[r2SCAN+rVV10] Si(100)-(2×1), with one F on each dimer atom, etch step (*O)2(*SiF)SiF + F(g) → (*O)(*SiF)SiF2 + *O• (F• breaking the Si-O back bond, from the Si side; O inserted in two of its back bonds), 1.18 nm² cell (remark: not checked against measurements; other bonds change too): E(product) − E(separated reactants) = -4.49 eV
[RPBE//rev-vdW-DF2] dissociation of adsorbed AlH(CH3)2Br into AlH(CH3)2* and Br* on Al-terminated Al3Ta(110) (remark: this method puts whole depositions too far uphill): ΔE_rxn (species adsorbed separately) = -0.11 eV
[RPBE//rev-vdW-DF2] cyclo[CH2CH2CH2CH2CH](ads) → cyclo[CH2CH2CH2CHCH](ads) + H(ads) over Si-terminated NbSi2 (10-12) (remark: not checked against measurements): ΔE_rxn (species adsorbed separately) = 0.41 eV
[RPBE//rev-vdW-DF2] reaction Ti(N(CH3)2)3(NH2)(Cp)* + H* → Ti(N(CH3)2)2(NH2)(Cp)* + HN(CH3)2* on N/Ti-terminated TiN(100) (remark: this method puts whole depositions too far uphill): ΔE_rxn (species adsorbed separately) = -1.67 eV
[rev-vdW-DF2] the reaction Ru(CH3C(CH)C(CH2)CH3)(CO)3* → Ru(CO)3* + CH3C(CH)C(CH2)CH3* on Ru(10-15) (remark: this method puts whole depositions too far uphill): ΔE_rxn (species adsorbed separately) = -0.06 eV
[rev-vdW-DF2//r2SCAN+rVV10] Nb(110) whose terrace holds 3.3 F atoms per nm², etch step *NbOF2 + *F → NbOF3(g) (the Nb is an adatom, and takes F from the terrace), surface unit cell of 1.23 nm² (remark: not checked against measurements; its electronic state is in doubt): reaction energy to the separated products = 3.22 eV, energy of reaction to the adsorbed products, desorption energy not included = 0.32 eV, desorption energy (E_des) of the gas-phase product = 2.89 eV, energy of reaction forming the adsorbed product, lowest-energy structure found = 0.16 eV
[rev-vdW-DF2] reaction IrO(cod)* → IrO* + cod* on Ir(111), cod: 1,5-cyclooctadiene (remark: this method puts whole depositions too far uphill): ΔE_rxn (species adsorbed separately) = 0.11 eV
[RPBE//r2SCAN+rVV10] bare Cu(111), reaction Ru(EtCp)2 → C14H17Ru* + H* (by C-H scission; Ru(EtCp)2 = bis(ethylcyclopentadienyl)ruthenium), 0.88 nm² cell (remark: not checked against measurements): reaction energy from the separated reactants to the adsorbed products = 1.76 eV
[RPBE//rev-vdW-DF2] NH2NH(a) → NHNH(a) + H(a) on the Mo(111) facet (remark: not checked against measurements): ΔE_rxn (species adsorbed separately) = -0.16 eV
[r2SCAN+rVV10] SiOₓ (amorphous, x = 1.5, cell formula Si44O66), reaction Si-O + HF → Si-F + H-O of one molecule with one Si-O bond, for a representative 1.63 Å Si–O bond, attacked Si coordinated by 3 O and 1 Si, leaving O by 2 Si, Si–O–Si angle 137° (remark: this method missed its lab check on reaction energies; the glass is a bond-switching model): energy change on reaction, starting from the free gas and the gas-free glass (negative when favoured) = 0.32 eV
[optB88-vdW//rev-vdW-DF2] hfac ligand loss on Rh(211) (RhO(hfac)* → RhO* + hfac*), hfac: hexafluoroacetylacetonate (remark: this method puts whole depositions too far uphill): ΔE_rxn (species adsorbed separately) = -0.10 eV
[RPBE//r2SCAN+rVV10] clean Ge(001)-(2×1) surface, reaction C (second layer) + Ge (top layer) → C (top layer) + Ge (second layer) (direct exchange between the top two layers; the two bonded atoms swap places directly, with no adatom or vacancy to help), surface cell area 2.56 nm² (remark: not checked against measurements): reaction energy, E(products) − E(reactants) = 0.04 eV
[rev-vdW-DF2 on r2SCAN+rVV10 geometries] a-C:H network whose H atomic fraction is 36% (represented by C96H54), reaction C=C + H2O → C(OH)-CH of one molecule with one C=C bond, at one 1.34 Å bond picked as typical, with the attacked C bonded to 1 H and 2 C, and the double bond's other C to 3 C at angles of 117° and 126° to the bond (remark: the same calculation in r2SCAN+rVV10 missed its lab check on reaction energies; the glass is a bond-switching model): energy change on reaction, starting from the free gas and the gas-free glass (negative when favoured) = 0.96 eV
[rev-vdW-DF2 on r2SCAN+rVV10 geometries] amorphous SiO2, reaction Si-O + HF → Si-F + H-O of one molecule with one Si-O bond, at one 1.62 Å bond picked for a low transition state, with the attacked Si bonded to 4 O, and the leaving O to 2 Si at an angle of 128° to the bond (remark: the same calculation in r2SCAN+rVV10 missed its lab check on reaction energies; a learned potential made the glass): energy change on reaction, starting from the free gas and the gas-free glass (negative when favoured) = -0.28 eV
[rev-vdW-DF2] the reaction SiBrCl* → SiCl* + Br* on Si-terminated tetragonal WSi2(112) (remark: not checked against measurements): ΔE_rxn (species adsorbed separately) = -0.27 eV
[RPBE//rev-vdW-DF2] dissociation of adsorbed cyclo[CH(SiCl)CHCHCHCH] into adsorbed Cp and SiCl on the Si-terminated (10-11) surface of hexagonal MoSi2 (remark: not checked against measurements): ΔE_rxn (species adsorbed separately) = 0.17 eV
[RPBE//rev-vdW-DF2] reaction cyclo[CH(Si)CHCHCHCH]* → (Cp)* + Si* on Co/Si-terminated CoSi(100) (remark: not checked against measurements): ΔE_rxn (species adsorbed separately) = -0.14 eV
[optB88-vdW//rev-vdW-DF2] the reaction CH3C(CH2)(CH3)N* → CH3C(CH2)CH3* + N* on Si-terminated TaSi2(10-12) (remark: not checked against measurements; the surface itself rearranges): ΔE_rxn (species adsorbed separately) = 0.23 eV
[RPBE//rev-vdW-DF2] reaction H2* + Cl* → HCl* + H* on Si-terminated MnP-type RhSi(011) (axes b < a < c) (remark: not checked against measurements): ΔE_rxn (species adsorbed separately) = 0.87 eV
[optB88-vdW//rev-vdW-DF2] HCO(a) → CH(a) + O(a) on the Pt(111) facet (remark: not checked against measurements): ΔE_rxn (species adsorbed separately) = 0.39 eV
[r2SCAN+rVV10//rev-vdW-DF2] the reaction NO* → N* + O* on Al-terminated Al3Ti(110) (remark: not checked against measurements): ΔE_rxn (species adsorbed separately) = -3.72 eV
[rev-vdW-DF2 on r2SCAN+rVV10 geometries] amorphous HfO2, reaction Hf-O + HF → Hf-F + H-O of one molecule with one Hf-O bond, at one 2.17 Å bond picked as typical, with the attacked Hf bonded to 7 O, and the leaving O to 4 Hf at angles of 101°, 106° and 130° to the bond (remark: the same calculation in r2SCAN+rVV10 missed its lab check on reaction energies; a learned potential made the glass; other bonds change too; the search is unsure in glasses with a metal; the molecule splits at another bond first; the attacked bond doesn't fully break): energy change on reaction, starting from the free gas and the gas-free glass (negative when favoured) = 0.24 eV
[rev-vdW-DF2] the reaction WO2Cl2* → WOCl2* + O* on W(110) (remark: this method puts whole depositions too far uphill; a pose with a barely broken bond is lower): ΔE_rxn (species adsorbed separately) = -0.67 eV
[RPBE//rev-vdW-DF2] the reaction PO* → O* + P* on Al/Co-terminated CoAl(110) (remark: not checked against measurements): ΔE_rxn (species adsorbed separately) = -0.22 eV